[DFT (PBE)] MoW3O12 [Pmm2], +3% [010] uniaxial strain (remark: doubtful: it includes the strain energy of another functional's geometry): E_strain = 3.569 meV per atom